First-principles data

Task: estimate the HSE06-D3(BJ)//r²SCAN+rVV10 result for the etch step Cl2(g) → Cl (held as an anion, near the surface but with no covalent bond to it) + Cl (on the site's own Si and its neighbour Si), with the surface's Si-Si parted (the first reaction of Cl2 near the Si-Si back bond of (*Si)2(*SiCl)SiCl) on Si(100)-(2×1), with one Cl on each dimer atom (1.18 nm² cell) (remark: r2SCAN+rVV10 missed its lab check on barriers; another bond may react more easily).
Answer: activation energy from the adsorbed state 0.79 eV, transition-state energy relative to the separated reactants 0.59 eV, E<sub>b</sub>,rev 0.64 eV and largest cumulative energy rise between any state and a later one on the reaction pathway 0.79 eV